Simulation summary

EAM (force field) predicts that TiW (space group Pm3̄m) has a ΔH_mix from the Im3̄m end members W and Ti of 256.5 meV per atom.